Simulation summary

r²SCAN+rVV10 run on polar o-Hf0.5Zr0.5O2 with 6.25% of the cations replaced by Y and 1.56% of the O sites left vacant as compensation, (111) film, -2% biaxial strain, one Hf15Zr15Y2O63 SQS, lowest-barrier unconstrained switching path found, 32 f.u. finished: volume per cation site (at the transition state) = 33.36 Å³, calculated band gap (at the transition state) = 3.71 eV